First-principles data

Cd₃ZnS₃Te [Pm], (010) biaxial strain, ε = +1% / HSE06 / computed E_g^dir: 1.565 eV / E_strained − E_unstrained: 1.437 meV atom⁻¹ / mean in-plane stress (negative in compression): 0.879 GPa
RbMgSbCl₆ [P312] / HSE06 / computed E_g^dir: 4.424 eV